Calculated properties

Within r²SCAN, Nb substituting for W (Nb_W) in tungsten diphosphide (space group C2/m) (sublattice concentration 1/12) is found to have a density of states within about 0.4 eV of the Fermi level of 0.319 states/eV per atom. Within r²SCAN+D3(BJ), In3BiSSeTe4 (space group Cm) is found to have a density of states within about 0.4 eV of the Fermi level of 0.274 states/eV per atom and an energy of mixing from In4SSeTe4 and Bi4SSeTe4 in the Cm structure of 0.029 meV/atom. Within r²SCAN, the neutral W vacancy (V_W) (site 2 of 2) in Ti2TaW2N5 (space group P3m1) (40 atoms per supercell) is found to have a density of states within about 0.4 eV of the Fermi level of 0.417 states/eV per atom. Within r²SCAN+rVV10, O substituting for N (O_N) in Sc3AlN2 (space group P6_3/mmc) (sublattice concentration 1/16) is found to have a density of states within about 0.4 eV of the Fermi level of 0.323 states/eV per atom. Zn substituting for Ti (site 2 of 2) in TiAl3 (space group I4/mmm) (12.5% Zn) was studied in r²SCAN, where its density of states within about 0.4 eV of the Fermi level equals 0.334 states/eV per atom. NbVS5 (space group P2_1/m) was studied in rVV10, where its density of states within about 0.4 eV of the Fermi level equals 0.441 states/eV per atom, its shear modulus (Hill average) equals 29.59 GPa, its Young's modulus (Hill average) equals 72.42 GPa and its Poisson's ratio (Hill average) equals 0.224. A neutral Sr vacancy (next to 6 As, 3 Cu and 3 Fe) in Sr3Cu2Fe2As4 (space group P-3m1) (33-atom cell) was studied in r²SCAN, where its density of states within about 0.4 eV of the Fermi level equals 0.351 states/eV per atom, its spin polarisation near the Fermi level equals -15.01 %, its net spin moment of the cell equals 20.41 μB and its largest spin moment on one atom equals 3.215 μB. V substituting for Nb in Zr3Nb2MoN6 (space group P-6m2) (1 in 8) was studied in HISS, where its density of states within about 0.4 eV of the Fermi level equals 0.312 states/eV per atom.